AgPd$_4$(001) surface (space group Immm, No. 71), 13.8 Å film; r²SCAN; WF: 4.95 eV
Co$_2$MgNb, film, in (110) orientation,, about 9 Å thick, with Ni for the outermost Co; PBEsol; calculated energy band gap: 0.00 eV
GaInO$_4$Zn(11$\bar{2}$0) surface (space group R3m, No. 160), 5.0 Å film; SevenNet-l3i5 (machine-learned potential) (remark: doubtful: the cells may differ in a second way, such as a distortion that only some of them made, so their differences needn't come from the stated change); γ$_{surf}$: 1.06 J/m2
Sr2Ag5Zn5 (space group Pmmm); r²SCAN; density of states N(E) averaged over approximately E$_F$ ± 0.4 eV: 0.415 states/eV per atom
Nb10Si7 (space group P-31m); r²SCAN; a-axis length: 7.682 Å; lattice parameter c: 5.315 Å
YMnPdSi2, (100) film, about 8 Å thick, with Fe for the outermost Mn; PBEsol+DMFT; largest paramagnetic-state d-shell local moment at long times: 2.283 μB; highest instantaneous on-site magnetic moment of the d electrons: 2.823 μB
N$_2$TiW(11$\bar{2}$0) surface (space group P3m1, No. 156), 7.6 Å film; PET-MAD-S 1.6 (machine-learned potential); γ$_{surf}$: 1.50 J/m2
FrK$_2$NbO$_4$ (space group I$\bar{4}$2m, No. 121), neutral Fr vacancy, 32-atom cell; r2SCAN+rVV10; net μ$_{spin}$ per cell: 1 μB; highest spin magnetic moment among all atomic sites: 0.087 μB
Ag$_8$CuIn$_5$ (space group P3m1, No. 156); r2SCAN+rVV10; density of states N(E) averaged over approximately E$_F$ ± 0.4 eV: 0.305 states/eV per atom
CdZrF6 (space group Fm-3m), (001) surface, 12.7 Å film; r²SCAN; γ$_{surf}$: 0.33 J/m2
La$_3$O$_6$Sc(010) surface (space group Amm2, No. 38), 9.3 Å film; MACE-MPA-0 (machine-learned potential); γ$_{surf}$: 1.45 J/m2
Pt3Cu8 (space group C2/m), Fe substituting for Pt (next to 11 Cu and 1 Pt), 1 in 9; r2SCAN+rVV10 (remark: doubtful: it includes the strain energy of another functional's geometry); ΔE$_{sub}$: 0.96 eV
Al$_3$In$_4$P$_5$Sb$_2$ (space group Cm, No. 8); PBEsol; bulk modulus B$_0$: 64 GPa
ordered MgSn$_{0.5}$Si$_{0.5}$P$_2$ (space group I$\bar{4}$, No. 82); LDA (remark: doubtful: it includes the strain energy of another functional's geometry); formation energy per atom: -0.34 eV atom⁻¹
AsLa$_2$Pd (space group Cmcm, No. 63), neutral Pd vacancy, 32-atom cell, from the pure elements; r²SCAN; ΔE$_f$: 1.81 eV
S$_3$Sc$_6$Se$_2$ (space group C2/m, No. 12); HSE06; density of states N(E) averaged over approximately E$_F$ ± 0.4 eV: 0.402 states/eV per atom